Computed values

stannite Cu2CdSiTe4 [I-42m], -4.5% biaxial strain in the (100) plane, other dimensions held by r²SCAN -> energy relative to the unstrained structure 47.16 meV atom⁻¹, average in-plane stress (σxx + σyy)/2 (tensile > 0) -6.565 GPa
C4Br4S3 [P-1], -1.5% biaxial strain in the (010) plane by rVV10 (remark: doubtful) -> orientationally averaged effective hole mass (harmonic average) 2.995 mₑ
SiGe [P4122] by PET-MAD-S 1.6 (machine-learned potential) -> cell volume per atom 21.4 Å³/atom
Ag2CuSn2 [I4/mmm] by GGA-PBEsol -> ΔEf 0.05 eV per atom
In2Ga2BAs5 [Imm2], Imm2 order with 20% unlike pairs by HSE -> cell volume per atom 22.9 Å³/atom
bcc Ta, +3.38% shear strain between [001] and [110] by EAM (force field) -> energy relative to the unstrained structure 5.657 meV atom⁻¹, σ_shear 3.010 GPa
Sc2AsBi [P4/mmm] by LDA -> calculated band-gap energy 0.00 eV
AgI3 [R-3m], at 3 GPa by HSE -> calculated minimum direct energy gap 0.681 eV